Calculated properties

Q: What does r2SCAN+rVV10 give for Hf(0001) on NbB(010) (CrB structure)?
A: The interfacial cleavage energy is 4.32 J m-2, the interfacial work of adhesion (bounded above by 2γ of the metal) is 4.32 J m-2, the equilibrium wetting angle θ_eq is 7 degrees and the interfacial distance is 2.15 Å.

Q: What does r2SCAN+rVV10 give for P41212 SiO2(100) on Fm-3m Rh(111) (remark: this method missed its lab check)?
A: The film's static dielectric constant along the surface normal is 4.11.

Q: What does DFT (r2SCAN) give for TiSi(010)/Si(110) interface with N substituted for Si (1.59×10¹⁴ atoms/cm²) (remark: another sort of site lies lower; a nearly equal site gives another shift; the contact is strongly strained; an idealized interface; this method failed its lab check)?
A: The interstitial energy in the silicon interior with respect to the main interface site is 1.93 eV, the site energy w.r.t. the main interface site (substitutional, bulk-like Si) is 2.19 eV, the ΔE vs. main interface site (Si site, atomic layer 5 of Si) is 2.10 eV, the ΔE (substituting for Si in Si atomic layer 3, relative to the main interface site) is 1.81 eV, the substitutional impurity energy in the first atomic plane of silicon, referenced to the principal interfacial site is 0.00 eV and the energy difference, interfacial interstitial minus principal interface site is -0.57 eV.

Task: estimate the DFT (r2SCAN) result for a Ni3Sn/amorphous Al2O3 gate stack (remark: a learned potential made the glass).
Answer: work function of the separated electrode 4.379 eV and unrelaxed work of adhesion 0.579 J m-2

Q: What does r2SCAN+rVV10 give for tetragonal CuAl2 (110) on top of trigonal CaCd2Sb2 (0001)?
A: The shortest nearest-neighbour distance across the interface is 2.76 Å and the interface dipole (ID) is 0.33 eV.

Task: estimate the hybrid DFT (HSE06) result for tetragonal AgInSe2 (110)/cubic ZnTe (110) (remark: not checked against measurements).
Answer: valence band offset ΔE_v (positive if lower in the substrate) -0.42 eV and conduction band offset ΔE_c (positive if lower in the substrate) -1.57 eV

Q: What does r2SCAN+rVV10 give for Fm-3m Cu(111) on Pnma GeS(100)?
A: The shortest nearest-neighbour distance across the interface is 2.41 Å and the interface dipole (ID) is 0.74 eV.

Task: estimate the DFT (r2SCAN) result for Ta5Si3 on Si (001), with Ti segregation.
Answer: interfacial energy 1.24 J m-2

Task: estimate the r2SCAN+rVV10 result for tetragonal Ta2Si (101) on top of monoclinic TaON (111) (remark: this method failed a lab check: work of separation).
Answer: work of separation (WoS) 2.70 J m-2

Task: estimate the r2SCAN+rVV10 with HSE06 band edges result for the rhombohedral Ti5Al2C3 (0001)/TiO2 (112) (I41/amd) interface (remark: this method failed a lab check: a barrier's change between two metals on one substrate).
Answer: electron barrier height 0.17 eV and hole barrier height 3.42 eV

Q: What does r2SCAN with hybrid band edges give for SiGe covered by amorphous La0.6Al0.4O1.5 (remark: a learned potential made the glass; this method failed its lab check)?
A: The conduction band offset (insulator minus the semiconductor) is 2.449 eV and the valence band offset (barrier for holes from the semiconductor into the insulator) is 2.639 eV.

Task: estimate the r2SCAN+rVV10 result for P63/mmc Zn(0001) on P63/mmc Hf(0001).
Answer: work of separation (WoS) 2.97 J m-2, shortest nearest-neighbour distance across the interface 2.69 Å and contact potential difference -0.32 eV

Task: estimate the r2SCAN+rVV10 result for trigonal Ac2O3 (0001) on top of trigonal InSiTe3 (0001).
Answer: work of separation (WoS) 0.39 J m-2, shortest nearest-neighbour distance across the interface 3.24 Å and interface dipole (ID) -0.03 eV

Q: What does r2SCAN+rVV10 give for rhombohedral KNdTe2 (10-11) on top of trigonal BaMg2P2 (10-11)?
A: The work of separation (WoS) is 0.44 J m-2, the shortest nearest-neighbour distance across the interface is 2.86 Å and the interface dipole (ID) is -0.48 eV.

Task: estimate the DFT (r2SCAN) result for antimony substituting for arsenic at the Pt(001)/GaAs(001) interface (1.56×10¹⁴ atoms/cm²) (remark: an idealized interface; this method failed its lab check on Si and Ge).
Answer: E_seg (relative to bulk GaAs) -0.33 eV and change in electron barrier height upon doping 0.05 eV

Task: estimate the r2SCAN+rVV10 with HSE06 band edges result for monoclinic ZrS3 (001)/high-temperature hexagonal BaAl2O4 (0001).
Answer: valence band offset ΔE_v (positive if lower in the substrate) -0.04 eV and conduction band offset ΔE_c (positive if lower in the substrate) -3.71 eV